First-principles data

When Sc2WB6 (No. 191) is calculated with OFR2, the density of states N(E) averaged over approximately EF ± 0.2 eV is 0.119 states/eV per atom.
We ran r2SCAN on TaTiW6 (No. 65) and found that its density of states N(E) averaged over approximately EF ± 0.2 eV is 0.580 states/eV per atom.
We ran PBEsol on Ta2AuAl (P4/mmm) and found that its density of states N(E) averaged over approximately EF ± 0.2 eV is 0.532 states/eV per atom, its average vF is 4.198 10⁵ m/s, its Voigt–Reuss–Hill shear modulus is 78.37 GPa, its Young's modulus E in the Hill approximation is 206.8 GPa, its C11 is 340.0 GPa and its C12 is 90.29 GPa.
We ran HSE06 on Ti2MoGe2Si4 (C222) and found that its density of states N(E) averaged over approximately EF ± 0.2 eV is 0.228 states/eV per atom.